Calculated properties

Formula & Symmetry & Functional & Energy of formation [eV/atom] \\
\hline
KNaGeO3 & Pna21 & r2SCAN meta-GGA & -1.94 \\